DFT results

CaMgC3 in Pmn21 was studied in r2SCAN meta-GGA, where its energy of formation equals -0.14 eV per atom. Within DFT (PBEsol), NaLi₃H₁₂Si₈O₂₄ in P1 (remark: doubtful: the cell isn't fully relaxed) is found to have a mean electron mass of 0.51 electron masses. A film, in (112̄0) orientation, of Zr₃O (~11 Å thick) was studied in DFT (PBEsol), where its work function equals 3.38 eV. A Cr_V center in ZrVN₂ in I4₁/amd (1 of 8 replaced) was studied in r2SCAN meta-GGA (remark: not the ground state), where its substitution energy equals 0.79 eV. Within r2SCAN meta-GGA, a neutral Nb vacancy (site 2 of 5) in Nb11Mo in C2/m (36-atom cell) is found to have a density of states within about 0.4 eV of the Fermi level of 1.260 states/eV per atom. VRu2Zn in Fm-3m was studied in DFT (PBEsol), where its density of states within about 0.4 eV of the Fermi level equals 0.820 states/eV per atom. Within HSE06 hybrid DFT, Ru₅Co₃Ge₂Si₆ in P4mm is found to have a density of states within about 0.4 eV of the Fermi level of 0.123 states/eV per atom, a spin polarisation near the Fermi level of 14.61 % and a largest spin moment on one atom of 1.312 μB. Within SevenNet-0 (machine-learned potential), KIrF₆ (potassium hexafluoroiridate(V)) in R3̄m is found to have an elastic constant C44 of 4.66 GPa, a Poisson's ratio (Hill average) of 0.403, a longitudinal speed of sound in a polycrystal of 2.179 km/s, a transverse speed of sound in a polycrystal of 0.879 km/s and an elastic Debye temperature of 117.3 K. Hf₄Zr₃Ti₃Cu₂ in R3̄m was studied in DFT (PBEsol), where its volume equals 18.9 Å³ per atom. LaY2Fe8Ni in R3m was studied in DFT (PBEsol), where its spin polarisation near the Fermi level equals -32.01 %, its largest spin moment on one atom equals 2.343 μB and its energy of mixing from LaY2Ni9 and LaY2Fe9 in the R-3m structure equals 16.77 meV/atom. Within DFT-LDA, a Ta_Mg center in MgCu₂SiS₄ in Pmn2₁ (1 of 4 replaced) is found to have a net spin moment of the cell of 1 μB and a largest spin moment on one atom of 0.642 μB. A V_F[0] center in Cs₃RhF₆ in R3̄ (30 atoms per supercell) was studied in HSE06 hybrid DFT, where its theoretical widest gap near the Fermi level equals 3.328 eV, its theoretical gap between filled and empty levels equals 3.328 eV, its net spin moment of the cell equals 1 μB and its largest spin moment on one atom equals 0.782 μB. Within HSE06 hybrid DFT, YNiIn in P6̄2m (remark: doubtful: it includes the strain energy of another functional's geometry) is found to have an energy of formation of -0.59 eV per atom. Within vdW-DF3-opt2, cubic niobium-tin is found to have a density of states within about 0.4 eV of the Fermi level of 1.156 states/eV per atom. Within PET-OMat-S (machine-learned potential), a (110) slab of Pd₂AuZn in Fm3̄m (4.4 Å thick film) is found to have a surface energy of 1.04 J/m². A film, in (110) orientation, of Co₂ZnSi (approximately 11 Å thick, indexed in the ordered unit cell, with Ir on the outermost Co sites) was studied in rev-vdW-DF2, where its work function equals 5.16 eV. A (010) slab of Cs₂AgVS₄ in Fddd (7.0 Å thick film) was studied in HSE06 hybrid DFT, where its mean distance to the nearest neighbour equals 2.487 Å, its distance between the film's outermost nuclei equals 5.222 Å and its shortest distance between two atoms equals 2.127 Å. A (100) slab of LaRuGe in P4/nmm (17.2 Å thick film) was studied in HSE06 hybrid DFT, where its theoretical band gap equals 0.00 eV. Fe8Ga in Immm was studied in r2SCAN meta-GGA, where its density of states within about 0.4 eV of the Fermi level equals 0.633 states/eV per atom, its spin polarisation near the Fermi level equals -47.42 % and its largest spin moment on one atom equals 2.781 μB. A N_O center in AgCu₂O₄ in C2/c (1 of 16 replaced) was studied in vdW-DF2 (remark: doubtful: it includes the strain energy of another functional's geometry), where its substitution energy equals 3.39 eV. Within SCAN, Zr₃CN₂ in P6̄m2 (remark: doubtful: it includes the strain energy of another functional's geometry) is found to have an energy of formation of -1.58 eV per atom. Y₂Ru₃RhSi₄ in P4̄m2 was studied in r2SCAN meta-GGA, where its density of states within about 0.4 eV of the Fermi level equals 0.409 states/eV per atom. Zn₄AsP₇ in P1 was studied in DFT (PBEsol), where its theoretical band gap equals 1.18 eV. Rb₂LiRhH₆ in P3̄m1 was studied in DFT (PBEsol), where its lowest optical phonon at the zone centre (negative if imaginary) equals 58.62 cm⁻¹.